DFT results

hexagonal BaAg2Al3 (P6/mmm); r²SCAN; nearest neighbours (Ag–Al): 2.78 Å; nearest neighbours (Ba–Ag): 3.34 Å